Ga₄AlSb₅ (No. 44) (+4.5% shear strain between [001] and [010]) was studied in DFT (r2SCAN), where its lowest zone-center optical phonon frequency (negative if imaginary) equals 49.86 cm-1. Within rVV10, SnPt₂S₂Se₄ (No. 12) is found to have a lowest zone-center optical phonon frequency (negative if imaginary) of 69.07 cm-1. Lu₂TiNbGe₂ (No. 115) was studied in hybrid DFT (HSE06), where its lowest zone-center optical phonon frequency (negative if imaginary) equals 87.71 cm-1. pyrite-type silica (at 1.5 GPa) was studied in BKS (force field), where its lowest zone-center optical phonon frequency (negative if imaginary) equals 308.4 cm-1. Within MACE-MPA-0 (machine-learned potential), K₃TeO₄Cl (No. 215) is found to have a lowest zone-center optical phonon frequency (negative if imaginary) of 75.10 cm-1. Hf₂TaS₃Te₃ (No. 156) was studied in rVV10, where its lowest zone-center optical phonon frequency (negative if imaginary) equals 17.62 cm-1. Within DFT-PBEsol, RuBiSe (No. 14) is found to have a lowest zone-center optical phonon frequency (negative if imaginary) of 69.50 cm-1. Within hybrid DFT (HSE06), indium vanadate (No. 216) is found to have a lowest zone-center optical phonon frequency (negative if imaginary) of -47.32 cm-1.